Simulation summary

| Crystal | Case | Theory | Remark | Height of the Cu atom above its initial position at 134.02 fs [angstrom] | Height of the Cu atom above its initial position at 173.85 fs [angstrom] |
|---|---|---|---|---|---|
| clean (110) surface of copper | recoil ejection of Cu from the surface, 10.89 eV recoil of the topmost Cu atom (7 Cu-Cu bonds to the surface) at 50° to the outward normal, random open azimuth, 0.72 nm² supercell, 0 K, one trajectory | r2SCAN molecular dynamics | may be off, as the trajectory didn't conserve energy well | 3.51 | 4.01 |